Simulation summary

Compound; Space group; System; expt.; Functional; Remark; Result
Mg2CdZnO4; Pmm2; -; -; r2SCAN meta-GGA; -; directionally averaged hole effective mass (harmonic mean) 1.285 m_e
PbSnSSe; Pmm2; -2.25% biaxial strain in the (001) plane, other dimensions held; -; DFT (PBE); -; "average nearest-neighbor distance 2.848 angstrom; minimum first-shell distance around S 2.744 angstrom; first-shell S bond distance (max.) 3.331 angstrom"
LiBiO3; R-3c; -; -; MACE-MPA-0+D3(BJ) (machine-learned potential); -; elastic modulus C44 55.13 GPa
PdFe2; I4/mmm, #139; -; -; DFT (PBEsol); -; "N(E) within ~0.2 eV of EF 0.817 states/eV per atom; mean magnitude of the group velocity on the Fermi surface 3.474 10⁵ m/s; spin polarization ratio near the Fermi energy -59.73 %; maximum spin magnetic moment on a single atom 2.708 Bohr magnetons"
AlFe4ScN2; P-6m2, #187; -; -; MACE-MPA-0 (machine-learned potential); not the ground state; "elastic modulus C11 51.80 GPa; elastic modulus C12 243.5 GPa; elastic modulus C13 112.8 GPa; elastic modulus C33 279.0 GPa; elastic modulus C44 33.75 GPa"
NaHZnSiO4; P212121, #19; (100)-plane biaxial strain: +2.25%; -; PW91; -; theoretical VBM–CBM gap 3.51 eV
Ga6ScLuN8; C2/m, #12; -; -; r2SCAN meta-GGA; -; formation energy from the elements -0.59 eV atom⁻¹
Na2CO3; C2/m; +0.75% biaxial strain in the (001) plane; -; DFT (PBE); -; me* 0.61 m_e
rutile MgF2; P42/mnm; +1% biaxial strain in the (001) plane; unstrained MgF2 (P42/mnm): static permittivity = 5.5; DFT (PBEsol); -; εs 5.3
ferroelectric lithium metaniobate; R3c, #161; P = 6 GPa; -; DFT (PBEsol); doubtful; directionally averaged hole effective mass (harmonic mean) 1.703 m_e
PbHgSe2; P4/mmm, #123; -; -; PET-MAD-S 1.6 (machine-learned potential); -; "GH 23.89 GPa; E_Hill 62.24 GPa; elastic modulus C11 84.25 GPa; elastic modulus C12 45.61 GPa; elastic modulus C13 29.41 GPa; elastic modulus C33 94.97 GPa"
Ta2WMoS8; Cm; +1.6% biaxial strain in the (001) plane; -; r2SCAN+D3(BJ); -; "first-shell W bond distance (max.) 2.431 angstrom; out-of-plane strain normal to (001) -0.735 %"